Computed values

## YZr<sub>2</sub>Ni<sub>9</sub> in No. 123
r²SCAN results
colour CIELAB (L*): 83
colour CIELAB (a*): 1
colour CIELAB (b*): 2
colour CIELAB (C*): 3

## LaNi4ZnGa2 in R-3m
r²SCAN results
colour CIELAB (L*): 82
colour CIELAB (a*): 0.00
colour CIELAB (b*): 9
colour CIELAB (C*): 9

## TiNiRh<sub>4</sub>Zn<sub>2</sub> in No. 123
r²SCAN results
colour CIELAB (L*): 82
colour CIELAB (a*): -1
colour CIELAB (b*): 1
colour CIELAB (C*): 1

## CaPt<sub>2</sub>Zn<sub>3</sub> in No. 63
r²SCAN results
colour CIELAB (L*): 79
colour CIELAB (a*): 0.00
colour CIELAB (b*): 9
colour CIELAB (C*): 9

## Ga<sub>2</sub>BiSb in No. 122
r2SCAN+rVV10 results
colour CIELAB (L*): 70
colour CIELAB (a*): 5
colour CIELAB (b*): 1
colour CIELAB (C*): 5

## AuPd₃Te₈ in C2/m, #12
r2SCAN+rVV10 results
colour CIELAB (L*): 92
colour CIELAB (a*): -1
colour CIELAB (b*): 4
colour CIELAB (C*): 4

## CsRbAgCl<sub>4</sub> in No. 63
r2SCAN+rVV10 results
colour CIELAB (L*): 27
colour CIELAB (a*): 20
colour CIELAB (b*): -15
colour CIELAB (C*): 25

## Nb<sub>3</sub>Mo<sub>4</sub>Cr in No. 123
r²SCAN results
colour CIELAB (L*): 83
colour CIELAB (a*): 1
colour CIELAB (b*): 3
colour CIELAB (C*): 4

## Pd<sub>3</sub>Au<sub>2</sub>Zn<sub>4</sub> in No. 12
r²SCAN results
colour CIELAB (L*): 84
colour CIELAB (a*): 2
colour CIELAB (b*): 17
colour CIELAB (C*): 17

## Y<sub>2</sub>Pt<sub>2</sub>Al in No. 71
r²SCAN results
colour CIELAB (L*): 79
colour CIELAB (a*): 0.00
colour CIELAB (b*): 16
colour CIELAB (C*): 16

## Mn<sub>2</sub>CoSi in No. 139
r²SCAN results
colour CIELAB (L*): 74
colour CIELAB (a*): 3
colour CIELAB (b*): -1
colour CIELAB (C*): 3

## LaAgAl4Ge2 in R-3m
r²SCAN results
colour CIELAB (L*): 78
colour CIELAB (a*): -3
colour CIELAB (b*): 2
colour CIELAB (C*): 3

## Sc<sub>4</sub>PdSnO in No. 63
r²SCAN results
colour CIELAB (L*): 76
colour CIELAB (a*): 0.00
colour CIELAB (b*): 7
colour CIELAB (C*): 7

## MgZr<sub>2</sub>Ge<sub>2</sub> in No. 127
r²SCAN results
colour CIELAB (L*): 75
colour CIELAB (a*): 0.00
colour CIELAB (b*): 1
colour CIELAB (C*): 1

## MgHf5 in P-62m
r²SCAN results
colour CIELAB (L*): 79
colour CIELAB (a*): 0.00
colour CIELAB (b*): 3
colour CIELAB (C*): 3

## LaY<sub>2</sub>In in No. 71
r²SCAN results
colour CIELAB (L*): 79
colour CIELAB (a*): 1
colour CIELAB (b*): 2
colour CIELAB (C*): 2

## CeMg2Si2-type BaPd<sub>2</sub>As<sub>2</sub>
r²SCAN results
colour CIELAB (L*): 68
colour CIELAB (a*): -1
colour CIELAB (b*): 5
colour CIELAB (C*): 5

## MgIn2 in Cmcm
r²SCAN results
colour CIELAB (L*): 96
colour CIELAB (a*): 0.00
colour CIELAB (b*): 0.00
colour CIELAB (C*): 0.00

## YInGaSn in No. 47
r²SCAN results
colour CIELAB (L*): 87
colour CIELAB (a*): -1
colour CIELAB (b*): 1
colour CIELAB (C*): 2

## CoPd3Al6 in P3m1
r²SCAN results
colour CIELAB (L*): 74
colour CIELAB (a*): -1
colour CIELAB (b*): 3
colour CIELAB (C*): 4

## Nb3P2 in Pnma
r²SCAN results
colour CIELAB (L*): 78
colour CIELAB (a*): 1
colour CIELAB (b*): 2
colour CIELAB (C*): 2

## Ag<sub>2</sub>BiTe<sub>3</sub> in No. 63
r2SCAN+rVV10 results
colour CIELAB (L*): 80
colour CIELAB (a*): 2
colour CIELAB (b*): 0.00
colour CIELAB (C*): 2

## YbFe2P2 in I4/mmm
r²SCAN results
colour CIELAB (L*): 73
colour CIELAB (a*): 0.00
colour CIELAB (b*): 3
colour CIELAB (C*): 3

## Mg3Rh2Cu in Cmmm
r²SCAN results
colour CIELAB (L*): 82
colour CIELAB (a*): -1
colour CIELAB (b*): 7
colour CIELAB (C*): 7

## Mn<sub>5</sub>Sb in No. 65
r²SCAN results
colour CIELAB (L*): 74
colour CIELAB (a*): 1
colour CIELAB (b*): 2
colour CIELAB (C*): 2

## NbV<sub>2</sub>Co<sub>9</sub> in No. 123
r²SCAN results
colour CIELAB (L*): 85
colour CIELAB (a*): 2
colour CIELAB (b*): 0.00
colour CIELAB (C*): 2

## DyRhIn in P-62m
r²SCAN results
colour CIELAB (L*): 74
colour CIELAB (a*): 0.00
colour CIELAB (b*): -6
colour CIELAB (C*): 6

## Zr<sub>2</sub>NbCu in No. 123
r²SCAN results
colour CIELAB (L*): 79
colour CIELAB (a*): 2
colour CIELAB (b*): 3
colour CIELAB (C*): 4

## Ti<sub>4</sub>Ta<sub>2</sub>Nb<sub>2</sub>Mo in No. 2
r²SCAN results
colour CIELAB (L*): 76
colour CIELAB (a*): 4
colour CIELAB (b*): 0.00
colour CIELAB (C*): 4

## VCr in No. 74
r²SCAN results
colour CIELAB (L*): 79
colour CIELAB (a*): -1
colour CIELAB (b*): -4
colour CIELAB (C*): 4

## Zn<sub>2</sub>Sn<sub>2</sub>As<sub>3</sub>N in No. 5
r²SCAN results
colour CIELAB (L*): 67
colour CIELAB (a*): 0.00
colour CIELAB (b*): 3
colour CIELAB (C*): 3

## stannite Cu2HgSnSe4 in I-42m
r²SCAN results
colour CIELAB (L*): 60
colour CIELAB (a*): -2
colour CIELAB (b*): 4
colour CIELAB (C*): 4